Within HISS, a (110)-oriented surface of tetragonal Al2SiS in I-42d (film 15.7 angstroms in thickness) is found to have a computed bandgap energy of 1.40 eV. The (010) surface of LaAuIn in Pnma (9.6 Å film) was studied in AM05, where its ionization potential equals 3.17 eV. Within mBEEF, a vanadium dopant on a Te site in hexagonal tellurium trioxide in P6_322 (1/12 substitution) is found to have a total magnetic moment per cell of 1 μB and a maximum local spin moment of 0.160 μB. Within HISS, a (010)-oriented surface of monoclinic Ga3Al2NP4 in Cm (film 7.5 angstroms in thickness) is found to have an electron affinity of 3.77 eV. tetragonal Zr4NS in I4_1md was studied in r2SCAN+SOC, where its computed bandgap energy equals 0.00 eV. Within WC, trigonal HfWSi2C4 in P3m1 is found to have a density of states N(E) averaged over approximately E_F ± 0.4 eV of 0.357 states/eV per atom. Within AM05, the neutral Mn_Co defect in tetragonal MnCo2Al3 in P4/mmm (24-atom simulation cell) is found to have a density of states N(E) averaged over approximately E_F ± 0.4 eV of 0.608 states/eV per atom, a spin polarization near the Fermi level of -33.03 %, a total magnetic moment per cell of 8.413 μB and a maximum local spin moment of 2.026 μB. An atomically thin sheet of monoclinic Mo2STe3 in C2/m (1-layer slab) was studied in HSE06 (remark: doubtful), where its electron affinity equals 4.06 eV. A (110)-oriented surface of rocksalt strontium sulfide in Fm-3m (film 4.2 angstroms in thickness) was studied in vdW-DF, where its computed bandgap energy equals 3.00 eV. When bulk SrS (face-centred cubic, Fm-3m) is measured, the band gap is 4.3 eV. Within r2SCANh, the Sr_La defect in double perovskite MgLa2ZrO6 (1/8 substitution) (remark: doubtful: the run may have ended in a false, metastable or unconverged electronic or spin state) is found to have a computed widest band gap in the vicinity of the Fermi level of 5.570 eV, a computed E_gap (HOMO-LUMO) of 0.000 eV and a maximum local spin moment of 0.091 μB. Within PBEsol+SOC, a (110)-oriented surface of cubic CrMn2Si in Fm-3m (film 3.9 angstroms in thickness) (remark: doubtful) is found to have a density of states N(E) averaged over approximately E_F ± 0.2 eV of 0.835 states/eV per atom, a maximum local spin moment of 1.801 μB and a maximum magnitude of the site-projected orbital moment of 0.016 μB. The (110) surface of CaLa4Ag5 in P4/mmm (10.5 Å film) was studied in r²SCAN, where its workfunction equals 2.85 eV. Ta5MoSi8 in Amm2 was studied in rMS-RPBEl (remark: doubtful: it includes the strain energy of another functional's geometry), where its E_f equals -0.34 eV atom⁻¹. Within MACE-MPA-0 (machine-learned potential), orthorhombic In2Al3P3As2 in Imm2 (remark: without LO-TO splitting) is found to have a highest Γ-point phonon frequency of 403 1/cm. A (10-10)-oriented surface of hexagonal La3Rh2CuIn3 in P-62m (film 13.0 angstroms in thickness) was studied in HSE06 (remark: doubtful), where its density of states N(E) averaged over approximately E_F ± 0.2 eV equals 0.421 states/eV per atom. Within CHGNet 0.3.0 (machine-learned potential), a (110)-oriented surface of monoclinic SrFeO2Cl in C2/m (film 10.8 angstroms in thickness) (remark: not the ground state) is found to have a surface energy γ of 0.54 J/m². Within LDA, As substituting for Sn in Zr5GaSn3 in P63/mcm (1 in 12) is found to have a density of states N(E) averaged over approximately E_F ± 0.4 eV of 0.625 states/eV per atom. Within r²SCAN, the neutral v_Br defect (5-fold site) in orthorhombic Na2SnBr4 in Cmmm (28-atom simulation cell) is found to have a total magnetic moment per cell of 1 μB and a maximum local spin moment of 0.379 μB. A neutral Te vacancy (5-fold site) in CaLa6Te8 in I4/mmm (30-atom cell) was studied in TM, where its density of states N(E) averaged over approximately E_F ± 0.4 eV equals 0.541 states/eV per atom. Within PBEsol, a (100)-oriented surface of tetragonal Fe4Pd5 in I4/mmm (film 8.0 angstroms in thickness) is found to have a density of states N(E) averaged over approximately E_F ± 0.2 eV of 0.983 states/eV per atom, a spin polarization near the Fermi level of -63.18 % and a maximum local spin moment of 2.971 μB. Within r²SCAN, the neutral v_Sc defect (next to 3 Al, 7 Ga and 3 Pt) in monoclinic Sc2Pt2Ga3Al in Cm (32-atom simulation cell) is found to have an average nearest-neighbor outward relaxation at the defect site of -0.056 Å and a largest displacement magnitude among host-lattice atoms of 0.206 Å. The Al_Mg defect in tetragonal Mg2WPd9 in P4/mmm (1/8 substitution) was studied in PBEsol, where its density of states N(E) averaged over approximately E_F ± 0.4 eV equals 0.640 states/eV per atom. Within r²SCAN, monoclinic Ta2S5 in C2/c is found to have an electron effective mass m* of 0.29 m_e. Ga6Te3SeS2 in Cm was studied in PBEsol+D3(BJ), where its computed widest band gap in the vicinity of the Fermi level equals 1.092 eV and its computed E_gap (HOMO-LUMO) equals 1.092 eV. Within PBEsol, a thin film exposing the (100) face of WPt2Ni (approximately 10 Å in thickness, {110}-oriented in the parent tetragonal frame, cobalt in place of the outermost nickel) is found to have a workfunction of 5.35 eV. The neutral v_Cr defect in rhombohedral ZnB2CrO6 in R-3 (40-atom simulation cell) was studied in HSE06, where its density of states N(E) averaged over approximately E_F ± 0.4 eV equals 0.068 states/eV per atom, its spin polarization near the Fermi level equals 100 %, its total magnetic moment per cell equals 2 μB and its maximum local spin moment equals 1.816 μB. Within SOGGA, orthorhombic BaSr3O8 in Immm (remark: doubtful: it includes the strain energy of another functional's geometry) is found to have a formation energy referenced to the I4/mmm phases of BaO2 and SrO2 of 13.12 meV atom⁻¹. Within PBEsol, the neutral v_Ga defect (site 1 of 3) in rhombohedral Ga3Al5P8 in R3m (48-atom simulation cell, with respect to the elemental phases) is found to have a formation energy of 4.52 eV. Within HSE06, the Br_Cl defect in trigonal KLiPdCl6 in P312 (1/36 substitution) is found to have a computed widest band gap in the vicinity of the Fermi level of 2.596 eV and a computed E_gap (HOMO-LUMO) of 2.596 eV. The Fe_Nb defect in A15 niobium-germanium in Pm-3n (1/24 substitution) was studied in OFR2 (remark: doubtful: it includes the strain energy of another functional's geometry), where its substitution energy E_sub equals 0.37 eV. Within r2SCAN+D3(BJ)-ATM, the Ba_K defect (8-fold site) in orthorhombic K2P3 in Fddd (1/16 substitution) is found to have a substitution energy E_sub of -0.52 eV. The neutral Ge_i defect in tetragonal Ca2PdCu4Ge3 in P-4m2 (30-atom simulation cell) was studied in PBEsol, where its density of states N(E) averaged over approximately E_F ± 0.4 eV equals 0.387 states/eV per atom.